Simulation summary

With HSE06, we obtain for a HfMgPdZr(110) slab [P4mm] (9.2 Å thick film) an average DOS within approximately ±0.2 eV of the Fermi level of 0.607 states/eV per atom.
With PBEsol, we obtain for a NbPt2(110) slab [Immm] (9.1 Å thick film) an average DOS within approximately ±0.2 eV of the Fermi level of 0.817 states/eV per atom.
With TASK, we obtain for an AlCZr2(11-20) slab [R-3m] (9.9 Å thick film) an average DOS within approximately ±0.2 eV of the Fermi level of 0.556 states/eV per atom.
Calculations on a CoRh4(110) slab [I4/m] (4.2 Å thick film) with r2SCAN+rVV10 yield an average DOS within approximately ±0.2 eV of the Fermi level of 0.983 states/eV per atom, a spin polarization near EF of -37.28 % and a max. atomic spin moment ms of 2.319 μ_B.
Calculations on Ag2In3 [C2/m] with r2SCAN+rVV10 yield an average DOS within approximately ±0.2 eV of the Fermi level of 0.344 states/eV per atom.
Calculations on a Fe2Pd7(010) slab [Fmmm] (11.3 Å thick film) with r2SCAN yield an average DOS within approximately ±0.2 eV of the Fermi level of 0.588 states/eV per atom, a spin polarization near EF of -45.72 % and a max. atomic spin moment ms of 3.583 μ_B.
With r2SCAN, we obtain for the (001) surface of La2NTe [P4/nmm] (9.3 Å film) an average DOS within approximately ±0.2 eV of the Fermi level of 0.485 states/eV per atom.
With r2SCAN+D3(BJ), we obtain for a free-standing 2D crystal of NbSe4Sn [C2/m] (1-layer slab) an average DOS within approximately ±0.2 eV of the Fermi level of 0.437 states/eV per atom.
With PBEsol, we obtain for the (11-20) surface of Pt3CuAl6 [P3m1] (6.3 Å film) (remark: doubtful) an average DOS within approximately ±0.2 eV of the Fermi level of 0.392 states/eV per atom.
Calculations on InNdPt [P-62m] with v2-sregTM yield an average DOS within approximately ±0.2 eV of the Fermi level of 0.915 states/eV per atom, a spin polarization near EF of 22.47 % and a max. atomic spin moment ms of 2.958 μ_B.
Calculations on Mg2ScY3 [P4/mmm] with HLE17 yield an average DOS within approximately ±0.2 eV of the Fermi level of 1.625 states/eV per atom.
With optB86b-vdW, we obtain for a Ge3SiTiW(100) slab [C2] (10.5 Å thick film) an average DOS within approximately ±0.2 eV of the Fermi level of 0.506 states/eV per atom.